DFT results

| Compound | Space group | Case | Method | Remark | Result |
|---|---|---|---|---|---|
| tetragonal Ba2S | P4/nmm | neutral native barium interstitial (Ba_i), supercell of 24 atoms, under sulfur-rich conditions | PET-OMat-S (machine-learned potential) | - | formation energy 4.15 eV |
| tetragonal In2AlTe4 | I-42m | neutral native aluminum interstitial (Al_i), 28-atom simulation cell | r²SCAN | - | largest shift of a host atom 1.251 Å |
| Mo3VS6Se2 | P3m1 | neutral S vacancy (site 3 of 6), 36-atom cell, from the pure elements | r2SCAN+D3(BJ) | - | formation energy 3.43 eV |
| hexagonal Sc4InBiN2(11-20) surface | P-6m2 | 6.6 Å thick film | r²SCAN | - | mean distance to the nearest neighbour 2.336 Å; distance between the film's outermost nuclei 6.177 Å; shortest distance between two atoms 2.053 Å |
| Rb2SrSn2Se4 | C2/m | (100) surface, 7.9 Å film | PBEsol | - | surface energy 0.19 J/m² |
| rhombohedral Sc2TeSe | R3m | iodine replacing tellurium (I_Te), substituted fraction x = 1/7 | HSE06 | - | density of states within about 0.4 eV of the Fermi level 0.444 states/eV per atom |
| monoclinic In7As5Sb2 | Cm | sulfur replacing arsenic (S_As) (site 1 of 5), substituted fraction x = 1/15 | r²SCAN | - | lattice constant a 7.684 Å; lattice constant b 4.436 Å; lattice constant c 25.18 Å; mean distance from the doped site to its 4 nearest neighbours 2.711 Å; change in volume per atom 0.338 % |
| TaMo8 | I4/mmm | - | PET-MAD-S 1.6 (machine-learned potential) | - | elastic constant C44 95.82 GPa; Poisson's ratio (Hill average) 0.267; longitudinal speed of sound in a polycrystal 5.324 km/s; transverse speed of sound in a polycrystal 3.003 km/s; elastic Debye temperature 394.9 K |
| monoclinic Hf2ZrSe4Te2 | Cm | - | HSE06+D3 | - | mean spacing of the layers 6.535 Å |
| tetragonal VRh(110) surface | P4/mmm | 15.3 Å thick film | r²SCAN | - | surface energy 2.74 J/m² |
| tetragonal CaNi8 | I4/mmm | neutral hydrogen interstitial (H_i), 27-atom simulation cell | HSE06 | - | net spin moment of the cell 16.3 μB; largest spin moment on one atom 0.832 μB |
| trigonal Ba3Fe2InO9 | P-3m1 | neutral iron vacancy defect (Vac_Fe), 30-atom simulation cell | MS-B86bl | - | density of states within about 0.4 eV of the Fermi level 0.371 states/eV per atom; largest spin moment on one atom 2.456 μB |
| orthorhombic HgZnSeTe | Pmn21 | - | Stillinger-Weber (force field) | - | lowest optical phonon at the zone centre (negative if imaginary) 41.75 cm⁻¹ |
| tetragonal WMoCr(100) surface | P4/nmm | 6.1 Å thick film | mBEEF | doubtful: it includes the strain energy of another functional's geometry | surface energy 3.41 J/m² |
| hexagonal Mg3La3PdIn2 | P-62m | - | BEEF-vdW | doubtful: it includes the strain energy of another functional's geometry | formation energy -0.47 eV per atom |
| TiTaMo2 | Cmcm | (001) surface, 9.0 Å film | r²SCAN | - | density of states within about 0.2 eV of the Fermi level 0.959 states/eV per atom |
| hexagonal Co4Fe3Ni | P-6m2 | - | PBEsol | doubtful: the cell and its end members may not have kept one structure | energy of mixing from CoNi and CoFe in the P-6m2 structure -1.971 meV/atom |
| tetragonal Ti3Ni2(101) surface | P4/mmm | 8.7 Å thick film | PBEsol | - | magnetic moment 0.15 μB per atom |
| monoclinic In2Ga2PAs3 | C2 | germanium replacing arsenic (Ge_As) (site 1 of 2), substituted fraction x = 1/12 | r²SCAN | - | lattice constant a 13.01 Å; lattice constant b 5.833 Å; lattice constant c 5.833 Å; mean distance from the doped site to its 4 nearest neighbours 2.525 Å; change in volume per atom 0.114 % |
| TaNb3Rh12 | Im-3m | - | r²SCAN | - | volume 14.5 Å³ per atom |
| Cr2AlC | R-3m | - | PET-OMat-S (machine-learned potential) | - | volume 11.2 Å³ per atom |
| rhombohedral Ta4V3C7 | R-3m | - | PBEsol | - | formation energy -0.58 eV per atom |
| wolframite-type magnesium tungstate | P2/c | copper replacing magnesium (Cu_Mg), 12.5% Cu-doped | mTASK | doubtful: the run may have ended in a false, metastable or unconverged electronic or spin state | net spin moment of the cell 1.053 μB |
| orthorhombic CoZnSnO4 | Imma | neutral cobalt-on-zinc antisite (Co_Zn), 28-atom simulation cell | r²SCAN | - | density of states within about 0.4 eV of the Fermi level 0.082 states/eV per atom; spin polarisation near the Fermi level -94.21 %; net spin moment of the cell 15 μB; largest spin moment on one atom 2.629 μB |